Simulation summary

Formula; Case; Theory; Remark; Log10 of the rate constant of the reaction from the adsorbed state in s⁻¹ (250 °C)
methylated amorphous SiO2 with 2.8 Si-CH3/nm² and 1.4 OH/nm² (model of SiOCH); reaction O-H* + SiHCl3 → O-SiCl3* + H2, 1.45 nm² supercell, gas pressure 10 Pa; transition-state theory on optB88-vdW//r2SCAN+rVV10; "r2SCAN+rVV10 missed its lab check on sticking probabilities; one patch of a glass that a learned potential made; the slab may have a lower form; with estimated vibrations"; -3.8
amorphous Al2O3 with 7.2 OH per nm²; "reaction O-[C3H9Si]* + Ru(EtCp)2 → O-Ru(EtCp)* + [C3H9Si]EtCp (Ru(EtCp)2 = bis(ethylcyclopentadienyl)ruthenium) at a full inhibitor layer of (dimethylamino)trimethylsilane (bound by SiMe3(NMe2) + H* → SiC3H9* + C2H7N; 2.7 per nm²), 1.11 nm² cell, gas at 10 Pa"; transition-state theory on rev-vdW-DF2//r2SCAN+rVV10; "not checked against measurements; a higher saddle may lie on the way; from a constrained structure, not a true saddle; one patch of a glass that a learned potential made; the slab has a lower form; with estimated vibrations"; -29.0